First-principles data

DFT-r2SCAN run on orthorhombic Co₄Ir₅ (Immm) finished: electrons per atom (filled shells, Co 3d) = 7.7, band centre from the Fermi level (filled shells, Co 3d) = -2.64 eV, electrons per atom (filled shells, Ir 5d) = 7.9, band centre from the Fermi level (filled shells, Ir 5d) = -3.78 eV
r²SCAN+rVV10 run on C8H24FeN2Se10Sn4 (I-4) finished: electrons per atom (filled shells, Se 4p) = 4.6, band centre from the valence band top (filled shells, Se 4p) = -2.90 eV
DFT-r2SCAN run on tetragonal ScZrAs (P4/nmm) finished: electrons per atom (filled shells, Sc 3d) = 1.9, band centre from the Fermi level (filled shells, Sc 3d) = -1.83 eV, electrons per atom (filled shells, Zr 4d) = 3.3, band centre from the Fermi level (filled shells, Zr 4d) = -1.90 eV, electrons per atom (filled shells, As 4s) = 1.5, band centre from the Fermi level (filled shells, As 4s) = -11.69 eV
r²SCAN+U+rVV10 run on triclinic MgCr₂F₁₂ (P1̄) finished: electrons per atom (filled shells, Cr 3d) = 3.6, band centre from the valence band top (filled shells, Cr 3d) = -4.65 eV, electrons per atom (filled shells, F 2p) = 5.5, band centre from the valence band top (filled shells, F 2p) = -3.16 eV
DFT-r2SCAN run on monoclinic TlYBeF₆ (P2₁/m) finished: electrons per atom (filled shells, Tl 6s) = 1.8, band centre from the valence band top (filled shells, Tl 6s) = -1.28 eV, electrons per atom (filled shells, Tl 6p) = 0.3, band centre from the valence band top (filled shells, Tl 6p) = -2.87 eV, electrons per atom (filled shells, Y 4d) = 0.9, band centre from the valence band top (filled shells, Y 4d) = -3.54 eV
r²SCAN+rVV10 run on Ga2Te2S (Cc) finished: electrons per atom (filled shells, Ga 4s) = 1.1, band centre from the valence band top (filled shells, Ga 4s) = -7.79 eV, electrons per atom (filled shells, Ga 4p) = 1.8, electrons per atom (filled shells, Te 5s) = 1.7, band centre from the valence band top (filled shells, Te 5s) = -11.32 eV, electrons per atom (filled shells, Te 5p) = 4.2
DFT-r2SCAN run on monoclinic Sr₂InRuO₆ (P2₁/c) finished: electrons per atom (filled shells, In 5s) = 0.5, band centre from the valence band top (filled shells, In 5s) = -6.21 eV, electrons per atom (filled shells, In 5p) = 0.7, band centre from the valence band top (filled shells, In 5p) = -4.09 eV, electrons per atom (filled shells, Ru 4d) = 5.5, band centre from the valence band top (filled shells, Ru 4d) = -4.16 eV
DFT-r2SCAN run on Hf2Co3Cu4 (Fmmm) finished: electrons per atom (filled shells, Hf 5d) = 3.3, band centre from the Fermi level (filled shells, Hf 5d) = -2.82 eV, electrons per atom (filled shells, Co 3d) = 7.8, band centre from the Fermi level (filled shells, Co 3d) = -2.66 eV, electrons per atom (filled shells, Cu 3d) = 9.7, band centre from the Fermi level (filled shells, Cu 3d) = -3.45 eV